Q: What does LDA+U give for CaFeTeO6 (space group P312) (spins parallel)?
A: The net magnetic moment μ is 0.4 Bohr magnetons per atom.

Task: estimate the rSCAN result for Ba2OsP2 (space group I4/mmm).
Answer: spin polarization near the Fermi level -29.62 % and highest spin moment of any atom 0.345 μ_B

Task: estimate the PET-MAD-S 1.6 (machine-learned potential) result for Cd3BeSSe3 (space group P3m1).
Answer: lowest ω_opt(Γ) (< 0 if imaginary) 26.81 cm-1

Task: estimate the rev-vdW-DF2 result for Cd2SeTe (space group Pmmn).
Answer: mean atomic volume 26 A^3/atom

Q: What does GGA-PBEsol give for Y2ScGaN4 (space group C2/m)?
A: The transverse wave speed cT in a polycrystalline solid is 3.954 km/s and the Debye temperature from elastic constants is 567.2 K.

Q: What does r2SCAN+rVV10 give for C10H2F4O2Te (space group P-1) (remark: doubtful)?
A: The mh* (harmonic average over directions) is 5.970 m₀.

Task: estimate the HSE result for V2AlN (space group P6_3/mmc).
Answer: mean atomic volume 11 A^3/atom

Q: What does SevenNet-l3i5 (machine-learned potential) give for Hg2Sn2AsSb3 (space group Cm)?
A: The G_VRH is 7.74 GPa, the aggregate Young's modulus Y (VRH) is 21.57 GPa, the maximum zone-centre phonon frequency ω_max of the modelled cell is 197.4 cm-1, the energy relative to the C2 ordering is 22.07 meV/atom, the isotropic Poisson ratio (VRH) is 0.394 and the polycrystalline P-wave velocity is 2.616 km/s.